First-principles data

Mn (elemental manganese) (I4/mmm), at 6 GPa by GGA-PBEsol (remark: doubtful) => H − H<sub>bcc</sub> -84.87 meV/atom